First-principles data

* Li1 Si7 Sn1 Y7 [Pmmn]: DFT-r2SCAN mean surface energy of the equilibrium morphology 0.54 J/m^2, percentage of total facet area from the dominant form in the equilibrium morphology 66 %, flatness of the equilibrium crystal shape 3.58, elongation of the Wulff shape 1.24, degree of sphericity of the equilibrium crystal habit 0.66, formation energy at a particle size of 5 nm -0.676 eV per atom
* B2 Mo1 O6 [P2/c]: DFT-r2SCAN mean surface energy of the equilibrium morphology 0.31 J/m^2, percentage of total facet area from the dominant form in the equilibrium morphology 57 %, flatness of the equilibrium crystal shape 2.42, elongation of the Wulff shape 1.76, degree of sphericity of the equilibrium crystal habit 0.69, formation energy at a particle size of 5 nm -2.245 eV per atom
* HfTi7O16 [P-42m]: DFT-r2SCAN mean surface energy of the equilibrium morphology 0.84 J/m^2, flatness of the equilibrium crystal shape 1, elongation of the Wulff shape 1.27, degree of sphericity of the equilibrium crystal habit 0.88, formation energy at a particle size of 5 nm -3.288 eV per atom
* K3 Ta1 Te6 Zn2 [I4/mcm]: r²SCAN+rVV10 (remark: with most of the surface rearranged) mean surface energy of the equilibrium morphology 0.26 J/m^2, percentage of total facet area from the dominant form in the equilibrium morphology 69 %, flatness of the equilibrium crystal shape 1, elongation of the Wulff shape 1.11, degree of sphericity of the equilibrium crystal habit 0.91, formation energy at a particle size of 5 nm -0.661 eV per atom
* KTl3Zn2B4O10 [P-1]: DFT-r2SCAN mean surface energy of the equilibrium morphology 0.16 J/m^2, percentage of total facet area from the dominant form in the equilibrium morphology 71 %, flatness of the equilibrium crystal shape 3.79, elongation of the Wulff shape 1.88, formation energy at a particle size of 5 nm -1.938 eV per atom
* CsRbNa2HfO4 [Ima2]: r²SCAN+rVV10 mean surface energy of the equilibrium morphology 0.52 J/m^2, flatness of the equilibrium crystal shape 1.27
* Ir17 Ru10 [F-43m]: DFT-r2SCAN mean surface energy of the equilibrium morphology 2.55 J/m^2, flatness of the equilibrium crystal shape 1, elongation of the Wulff shape 1, formation energy at a particle size of 5 nm 0.283 eV per atom
* As6 K1 Ti5 [R-3m]: DFT-r2SCAN mean surface energy of the equilibrium morphology 0.73 J/m^2, percentage of total facet area from the dominant form in the equilibrium morphology 48 %, flatness of the equilibrium crystal shape 1.32, elongation of the Wulff shape 1, degree of sphericity of the equilibrium crystal habit 0.86, formation energy at a particle size of 5 nm -0.814 eV per atom
* Hf [I-43d]: DFT-r2SCAN mean surface energy of the equilibrium morphology 1.76 J/m^2, flatness of the equilibrium crystal shape 1, elongation of the Wulff shape 1, degree of sphericity of the equilibrium crystal habit 0.95, formation energy at a particle size of 5 nm 0.423 eV per atom
* Hf6 O11 S1 [P21/c]: DFT-r2SCAN mean surface energy of the equilibrium morphology 0.97 J/m^2, percentage of total facet area from the dominant form in the equilibrium morphology 56 %, flatness of the equilibrium crystal shape 2.62, elongation of the Wulff shape 1.08, degree of sphericity of the equilibrium crystal habit 0.76, formation energy at a particle size of 5 nm -3.495 eV per atom
* Ca4N2Cl [R-3m]: r²SCAN+rVV10 mean surface energy of the equilibrium morphology 0.69 J/m^2, flatness of the equilibrium crystal shape 1.29, elongation of the Wulff shape 1, formation energy at a particle size of 5 nm -1.354 eV per atom
* N15 Sc13 [P4/mmm]: DFT-r2SCAN mean surface energy of the equilibrium morphology 0.42 J/m^2, percentage of total facet area from the dominant form in the equilibrium morphology 78 %, flatness of the equilibrium crystal shape 6.95, elongation of the Wulff shape 1, degree of sphericity of the equilibrium crystal habit 0.52, formation energy at a particle size of 5 nm -1.906 eV per atom
* As1 Ir4 Mn5 Na1 [P4/nmm]: DFT-r2SCAN mean surface energy of the equilibrium morphology 0.60 J/m^2, percentage of total facet area from the dominant form in the equilibrium morphology 80 %, flatness of the equilibrium crystal shape 7.33, elongation of the Wulff shape 1, degree of sphericity of the equilibrium crystal habit 0.51, formation energy at a particle size of 5 nm -0.372 eV per atom
* Ag1 O3 Ta1 [Pnma]: DFT-r2SCAN (remark: with most of the surface rearranged) mean surface energy of the equilibrium morphology 0.97 J/m^2, percentage of total facet area from the dominant form in the equilibrium morphology 26 %, flatness of the equilibrium crystal shape 1.11, elongation of the Wulff shape 1.04, degree of sphericity of the equilibrium crystal habit 0.95, formation energy at a particle size of 5 nm -2.138 eV per atom
* Hf1 O2 [Pbca]: DFT-r2SCAN mean surface energy of the equilibrium morphology 1.37 J/m^2, percentage of total facet area from the dominant form in the equilibrium morphology 53 %, flatness of the equilibrium crystal shape 1.03, elongation of the Wulff shape 1.03, degree of sphericity of the equilibrium crystal habit 0.91, formation energy at a particle size of 5 nm -3.661 eV per atom
* RbNi12CuZn9Sb2 [P4/mmm]: DFT-r2SCAN mean surface energy of the equilibrium morphology 0.65 J/m^2, percentage of total facet area from the dominant form in the equilibrium morphology 69 %, flatness of the equilibrium crystal shape 4.52, elongation of the Wulff shape 1, degree of sphericity of the equilibrium crystal habit 0.65, formation energy at a particle size of 5 nm -0.121 eV per atom